Computed values

bare noncrystalline Al2O3, tetrakis(tert-butoxo)hafnium adsorbed, 1.11 nm² supercell; transition-state theory on rev-vdW-DF2//r²SCAN+rVV10 (remark: this method missed its lab check on desorption; crowded by its periodic images; one patch of a glass that a learned potential made); k_B T² d ln k_des/dT for molecular desorption at 250 °C: 3.23 eV; base-10 logarithm of the rate constant for desorption of the intact molecule in s⁻¹ at 150 °C: -15.2; base-10 logarithm of the rate constant for desorption of the intact molecule in s⁻¹ at 250 °C: -7.9; base-10 logarithm of the rate constant for desorption of the intact molecule in s⁻¹ at 350 °C: -2.9; base-10 logarithm of the rate constant for desorption of the intact molecule in s⁻¹ at 450 °C: 0.7
aminated (001) surface of monoclinic HfO2 with bridging NH2 and OH densities of 3.8 and 3.8 nm⁻², respectively, MoOCl4 adsorbed, 1.06 nm² supercell; transition-state theory on HSE06-D3(BJ)//r²SCAN+rVV10 (remark: not checked against measurements; the slab has a lower form); k_B T² d ln k_des/dT for molecular desorption at 250 °C: 1.43 eV; base-10 logarithm of the rate constant for desorption of the intact molecule in s⁻¹ at 150 °C: 1.1; base-10 logarithm of the rate constant for desorption of the intact molecule in s⁻¹ at 250 °C: 4.4; base-10 logarithm of the rate constant for desorption of the intact molecule in s⁻¹ at 350 °C: 6.6; base-10 logarithm of the rate constant for desorption of the intact molecule in s⁻¹ at 450 °C: 8.1
clean W(110), MoO2Br2 adsorbed on a full inhibitor layer of (dimethylamino)trimethylsilane (bound by SiMe3(NMe2) → SiC5H14N* + ½ H2; 2.0 per nm²), 1.48 nm² supercell; transition-state theory on r²SCAN+rVV10 (remark: not checked against measurements; with estimated vibrations); k_B T² d ln k_des/dT for molecular desorption at 400 °C: 4.60 eV; log10 A (s⁻¹), molecular desorption, 400 °C: 19.1; base-10 logarithm of the rate constant for desorption of the intact molecule in s⁻¹ at 250 °C: -25.2; base-10 logarithm of the rate constant for desorption of the intact molecule in s⁻¹ at 400 °C: -15.3; base-10 logarithm of the rate constant for desorption of the intact molecule in s⁻¹ at 550 °C: -9.1
clean Mo(110), tricarbonyl(cycloheptatriene)molybdenum adsorbed on a full inhibitor layer of acetic acid (bound by AcOH → C2H3O* + O* + ½ H2; 3.9 per nm²), 1.54 nm² supercell; transition-state theory on optB88-vdW//r²SCAN+rVV10 (remark: not checked against measurements; with estimated vibrations); k_B T² d ln k_des/dT for molecular desorption at 250 °C: 0.82 eV; base-10 logarithm of the rate constant for desorption of the intact molecule in s⁻¹ at 150 °C: 8.1; base-10 logarithm of the rate constant for desorption of the intact molecule in s⁻¹ at 250 °C: 10.0; base-10 logarithm of the rate constant for desorption of the intact molecule in s⁻¹ at 350 °C: 11.3